| Compound | Space group | System | Functional | Remark | Result |
|---|---|---|---|---|---|
| Ba2SrV2O8 | R-3m | neutral V vacancy, 26-atom cell | hybrid DFT (HSE06) | doubtful: the cell's symmetry or starting geometry may have kept it from a lower structure | computed widest gap near the Fermi level 1.742 eV; computed gap between filled and empty levels 1.742 eV; net spin moment of the cell 1 μB; largest spin moment on one atom 0.273 μB |
| ordered Ba0.5Sr0.25Ca0.25Se | P2/m, no. 10 | neutral Se-site vacancy (next to 3 Ba, 1 Ca and 2 Sr), 32-atom cell | BLYP | doubtful: a missing or small moment may come from starting with too little spin, or none | net spin moment of the cell 0.000 μB; largest spin moment on one atom 0.000 μB |